According to r2SCAN+rVV10, α-magnesium orthogermanate has a net magnetization of 0.00 μB/atom.